Simulation summary

AgCu5P in P4/mmm, +2.4% biaxial strain in the (100) plane / vdW-DF2 / density of states within about 0.2 eV of the Fermi energy: 0.370 states/eV per atom / ΔE vs. the undeformed cell: 4.070 meV/atom / avg. in-plane stress (+ = tension): 1.827 GPa
Co2 Ga2 Hf1 Ir2 Ti1 in P4̄m2, #115 / r2SCAN meta-GGA / density of states within about 0.2 eV of the Fermi energy: 0.279 states/eV per atom / spin polarization near the Fermi level: 90.52 % / maximum atom-resolved spin moment: 1.294 Bohr magnetons / orbital magnetic moment of the most magnetic element: 0.019 Bohr magnetons